First-principles data

monoclinic Ga₂O₃, point defect Oᵢ, charge -1, spin 1/2, about Ci symmetry, nucleus: O with 3 Ga at 1.87 to 1.93 Å and 1 O at 2.13 Å, 2.13 Å from the atom with the most spin, mean of 2 alike / PBEsol on HSE06 geometries (remark: this charge is never the stable one) / isotropic ¹⁷O hyperfine coupling a -42.2 MHz / axial ¹⁷O hyperfine coupling b (A∥ = a + 2b) -33.4 MHz / quadrupole coupling eQVzz/h of ¹⁷O 2.59 MHz / net spin on the atom (in its Voronoi cell) 0.196 electrons
bare platinum(111), reaction Hf(NMe2)4 → Hf(NMe2)3* + NMe2* (Hf(NMe2)4 = tetrakis(dimethylamido)hafnium) at a full inhibitor layer of 3-hexyne (bound by hexyne → C6H9* + ½ H2; 3.0 per nm²), 1.67 nm² surface unit cell, gas-phase pressure of 10 Pa / transition-state theory on r²SCAN+rVV10 (remark: not checked against measurements; from a constrained structure, not a true saddle; the final products' energy is unknown; with estimated vibrations) / log10 of the net rate per site in s⁻¹, ignoring competing reactions (150 °C) -52.5 / log10 of the net rate per site in s⁻¹, ignoring competing reactions (250 °C) -43.9 / log10 of the net rate per site in s⁻¹, ignoring competing reactions (350 °C) -38.0
MoO₂Br₂ + N₂H₄ → MoO₂(NH₂NH)Br + HBr (gas-phase protonolysis) / ωB97M-V//ωB97X-D3(BJ) (remark: this method missed its lab check on activation energies) / transition-state enthalpy at 298 K (relative to the separated reactants, singlet path, step 1 of 2) 3.2 kJ/mol
silver adatom on palladium (111) / GGA-PBEsol / distance to the nearest Pd atom (at its lowest site) 2.66 Å / height above the clean surface's outermost atom (at its lowest site) 2.10 Å / Bader charge (at its lowest site) 0.18 e / magnitude of its Hirshfeld spin moment (at its lowest site) 0.00 μB / energy in the hcp hollow less that in the fcc hollow 0.033 eV
bare Cu(111), F atom (bonded to I, and to Cu of the surface; F-I 2.13 Å, F-surface Cu 2.12 Å; one of 2 alike) of intact adsorbed IF5, coverage 1.14 per nm² / r²SCAN ΔSCF on r²SCAN+rVV10 geometries (remark: not checked against measurements; partly dissociated, with a bond stretched by over 18%) / core-level F 1s binding-energy shift (relative to F bonded to I in gaseous IF5, 1.89 Å from its heavy neighbour, after adding the adsorbate-free surface's work function) -4.72 eV / initial-state part of the F 1s shift (relative to F bonded to I in gaseous IF5, 1.89 Å from its heavy neighbour, after adding the adsorbate-free surface's work function) -1.59 eV / final-state (screening) part of the F 1s shift (relative to F bonded to I in gaseous IF5, 1.89 Å from its heavy neighbour, after adding the adsorbate-free surface's work function) -3.13 eV
gas-phase reaction MoO2Cl2(PMe3) → MoO2Cl2 + PMe3 / PBE0-D3(BJ) (remark: this method missed its lab check) / bond dissociation enthalpy at 298 K 106.7 kJ/mol / reaction entropy at 298 K and 1 bar 164 J/(mol K)
cubic V in Im3̄m, shear displacement of 1/2[11̄1] across the (110) slip plane, biaxially stretched by 2% in the plane / r²SCAN (remark: not checked against measurements) / unstable stacking fault energy (relaxed only along the normal) 779 mJ/m² / fraction of the slip at the energy's maximum (relaxed only along the normal) 0.5 / greatest restoring stress (relaxed only along the normal) 9.36 GPa
wurtzite Al0.67Sc0.33N with Zn on 4.17% of the cation sites and Hf on 4.17% of the cation sites, stress-free, one quasi-random Al28Sc16Hf2Zn2N48 cell / GGA-PBEsol (remark: the same calculation in r2SCAN+rVV10 missed its lab check) / optical permittivity perpendicular to c 5.62 / optical permittivity along c 5.99
cyclo[C(CHC)CHCHCHCH] adsorbed on Rh(111) precovered with 4.0 CO per nm², 1.01 nm² of surface per periodic cell / RPBE//rev-vdW-DF2 (remark: the same calculation in rev-vdW-DF2 missed its lab check on clean surfaces) / formation energy (against CH4(g) and H2(g)) 8.72 eV / change in adsorption energy from the clean surface (positive if weaker) 0.03 eV
the reaction SiH2F* → SiHF* + H* on Si-terminated IrSi(011) (axes b < a < c) / harmonic transition-state theory on r²SCAN+rVV10//rev-vdW-DF2 (remark: the same calculation in rev-vdW-DF2 missed its lab check on barriers; no saddle, as the path falls straight to the products) / log10 of the forward rate constant in s⁻¹ (200 °C) 8.8 / log10 of the forward rate constant in s⁻¹ (300 °C) 9.4 / log10 of the forward rate constant in s⁻¹ (400 °C) 9.8 / log10 of the backward rate constant in s⁻¹ (300 °C, per site at unit coverages) 5.7
Si₃N₄(0001) (β phase) covered by NH₂ at 6.0 per nm² and NH at 6.0 per nm², etch step (*N)2Si(OH)2 + H2O(g) → (*N)Si(OH)3 + *NH (H2O breaking the Si-N back bond; once the site has reacted with 1 H2O; the site also has a dative bond to *NH2), simulation cell with a 1.50 nm² cross-section parallel to the surface / rev-vdW-DF2//r²SCAN+rVV10 (remark: not checked against measurements; other bonds change too) / reaction energy (from the separated reactants to the product) -1.27 eV / reaction energy (from the separated reactants to the product, at the best site found) -1.52 eV
gas-phase reaction Zr(MeCp)2Me(OMe) + NH3 → Zr(MeCp)Me(NH2)(OMe) + MeCpH / transition-state theory on CCSD(T)//PBE0-D3(BJ) (remark: not checked against measurements; the barrier from the reactants' complex may be much higher) / log10 of the rate per molecule in s⁻¹ under 100 Pa of the co-reactant (200 °C) -14.0 / log10 of the rate per molecule in s⁻¹ under 100 Pa of the co-reactant (300 °C) -11.2 / log10 of the rate per molecule in s⁻¹ under 100 Pa of the co-reactant (400 °C) -9.2
gas-phase dissociative electron attachment e⁻ + PH2(NHtBu) → PH(NHtBu) + H⁻ / PBE0-D3(BJ)//ωB97X-D3(BJ) (remark: not checked against measurements) / thermochemical threshold energy at 0 K 2.45 eV
elementary step AlH₃Cl* + TiCl₃* → TiHCl₃* + AlH₂Cl* on the Al-terminated (110) surface of γ-TiAl / r²SCAN+rVV10//rev-vdW-DF2 (remark: the same calculation in rev-vdW-DF2 missed its lab check; a bond is so stretched that an adsorbate may be little more than its pieces; the energy of spin polarization is rev-vdW-DF2's; the slab's lower magnetic state isn't used) / activation barrier from the separately adsorbed reactants 0.08 eV
4-layer stack of InSe in AbbA BccB AbbA BccB stacking, stacking listed bottom to top, anions in uppercase, symmetric dual-gate doping, electronic temperature 300 K, fixed atomic positions / rev-vdW-DF2 with spin-orbit coupling (remark: not checked against measurements) / share of the carriers on layer 3 from the bottom with 1×10¹³ holes per cm² 0.33 / share of the carriers on layer 4 from the bottom with 1×10¹³ holes per cm² 0.17 / share of the carriers on layer 1 from the bottom with 0.3×10¹³ holes per cm² 0.16 / share of the carriers on layer 2 from the bottom with 0.3×10¹³ holes per cm² 0.33 / share of the carriers on layer 3 from the bottom with 0.3×10¹³ holes per cm² 0.34 / share of the carriers on layer 4 from the bottom with 0.3×10¹³ holes per cm² 0.16
pristine Cu(111) against a β-Si₃N₄(0001) surface carrying 6.0 OH and 6.0 NH groups per nm², initial uptake of tetrakis(ethylmethylamido)hafnium with no inhibitor, precursor pressure of 10 Pa / transition-state theory on optB88-vdW//r²SCAN+rVV10 (no better than guessing on published processes) (remark: r2SCAN+rVV10 missed its lab check on sticking probabilities; first steps on ideal surfaces, not a film's selectivity; the slab has a lower form; this approach missed its lab check on selectivity; uptake on Cu(111) may be too high; uptake on hydroxylated Si3N4 may be too high) / log10 of the uptake rate on Cu(111) over that on hydroxylated Si3N4 (150 °C) 0.0 / log10 of the uptake rate on Cu(111) over that on hydroxylated Si3N4 (250 °C) 0.0 / log10 of the uptake rate on Cu(111) over that on hydroxylated Si3N4 (350 °C) -0.3
aqueous conversion of [TiO(NO3)(OH)(H2O)3] (distorted octahedral, singlet, ligand bound by 1 O) to [TiO(NO3)(OH)(H2O)2] (octahedral, singlet, ligand bound by 2 O), balanced by liquid water; ligand, in any protonation state: nitrate / PBE0-D3(BJ)/SMD//B3LYP-D4 with no outer waters (remark: not checked against measurements) / standard Gibbs energy change at 25 °C -4.0 kJ/mol
O₃ on a free-standing MoS₂ monolayer, coverage 0.72 per nm², reacted: split into O (on S) and O2 (unbound), 1 O-O bond opened / rev-vdW-DF2//r²SCAN+rVV10 (remark: not checked against measurements; other products may be lower) / reactive adsorption energy from the gas (negative if exothermic) -1.97 eV
zincite (ZnO), point defect Ga_Zn, most stable configuration of each charge state / HSE (remark: not checked against measurements) / lowest principal value of the elastic dipole (positive if it expands the crystal) (charge +1, Fermi level at the valence band top) 0.1 eV / middle principal value of the elastic dipole (positive if it expands the crystal) (charge +1, Fermi level at the valence band top) 1.2 eV / highest principal value of the elastic dipole (positive if it expands the crystal) (charge +1, Fermi level at the valence band top) 1.2 eV
amorphous In-Ga-Zn-O (In:Ga:Zn = 1:3:2), O atom (neighbours Ga at 1.87 Å (which has 5 O), Zn at 1.96 Å (4 O), In at 2.11 Å (5 O); H at 2.25 Å; 2.25 Å from the defect) at interstitial H (charge 0; as H on metal; nearest metals Zn at 1.9 Å, In at 2.2 Å, Ga at 2.2 Å, Ga at 3.1 Å and Ga at 3.3 Å) / r²SCAN (remark: a learned potential made the glass; the structure isn't a minimum in HSE06; this form is never the stable one in HSE06) / isotropic ¹⁷O hyperfine coupling -35.0 MHz / principal ¹⁷O hyperfine value (smallest in size) -5.0 MHz / principal ¹⁷O hyperfine value (middle in size) -6.0 MHz / principal ¹⁷O hyperfine value (largest in size) -95.0 MHz
F⁺ fragment ion production via e⁻ + PbF₃ → PbF₂ + F⁺ + 2e⁻ in the gas phase / B2GP-PLYP-D3(BJ)//ωB97X-D3(BJ) (remark: not checked against measurements) / thermochemical threshold energy at 0 K 18.65 eV
(110) MgO/BeO superlattice in the rock-salt structure, stress-free Pm phase, 3/1 periodicity in cation planes / DD-PBE0 on r²SCAN+rVV10 geometries (remark: not checked against measurements) / computed band gap 8.1 eV
Al(CH₃)₂Cl* + TaF₅* → Al(CH₃)₂ClF* + TaF₄* step on the (110) surface of Al₃Ta with Al termination / harmonic transition-state theory on optB88-vdW//rev-vdW-DF2 (remark: the same calculation in rev-vdW-DF2 missed its lab check on barriers; further bonds break past the saddle) / log10 of the forward rate constant in s⁻¹ (200 °C, per site at unit coverages) 9.7 / log10 of the forward rate constant in s⁻¹ (300 °C, per site at unit coverages) 10.3 / log10 of the forward rate constant in s⁻¹ (400 °C, per site at unit coverages) 10.6 / log10 of the backward rate constant in s⁻¹ (300 °C, per site at unit coverages) 4.3
reaction RuBr₂(g) + e⁻ → RuBr(g) + Br⁻(g) / ωB97M-V//ωB97X-D3(BJ) (remark: not checked against measurements) / thermochemical threshold energy at 0 K -0.14 eV